DFT results

hybrid DFT (HSE06) predicts that Zr4PtAg (P4/mmm) has a density of electronic states g(E) within roughly 0.4 eV on either side of the Fermi level of 0.470 states/eV per atom. hybrid DFT (HSE06) gives Au substituting for Cu in NiAs-type SnCu (P63/mmc) (1 in 16) a density of electronic states g(E) within roughly 0.4 eV on either side of the Fermi level of 0.251 states/eV per atom. r²SCAN+D3(BJ) gives Te substituting for Se (site 1 of 5) in Ta2W3S5Se5 (Cm) (1 in 15) a density of electronic states g(E) within roughly 0.4 eV on either side of the Fermi level of 0.227 states/eV per atom. HISS predicts that silver substituting for palladium (AgPd) in Ni<sub>3</sub>PdPtFe<sub>3</sub> (P4mm, no. 99) (1 out of 4) (remark: doubtful: the run may have ended in a false, metastable or unconverged electronic or spin state) has a density of electronic states g(E) within roughly 0.4 eV on either side of the Fermi level of 0.253 states/eV per atom, a spin polarization near E<sub>F</sub> of -42.16 %, a total spin magnetic moment of the cell of 52.07 μ_B and a highest spin magnetic moment among all atomic sites of 3.442 μ_B.